Calculated properties

cyclo[CH2CH2CH2CH2CH] adsorbed on the Al-terminated (001) surface of θ-CuAl2 by rev-vdW-DF2 → shortest C–Al bond length between adsorbate and surface 2.02 Å, r_max(C–C), adsorbate-internal bonds 1.56 Å
bulk ZnO (P63mc) in which tin occupies 6.25% of the zinc positions (impurity density 2.6×10²¹ cm⁻³), neutral dopants in a periodic supercell, undoped r2SCAN lattice parameters, without SOC by LAK on r²SCAN geometries (remark: not checked against measurements) → dopant-induced VB edge shift (host-core reference) 0.073 eV, unfolded weight at the valence band edge E_v 74 %, fraction of the valence band edge state on tin 0.0 %